Simulation summary

r²SCAN run on (001) Er(SeO3)Cl surface (Pnma, orthorhombic), outermost layer OCl, subsurface Se, from the bulk band edges (remark: 4f levels left out) finished: electron affinity χ = 2.90 eV
HSE run on HfGe2F8 (C2/m), (100) surface, ending in Ge over 3 F, from the bulk band edges finished: electron affinity χ = 2.03 eV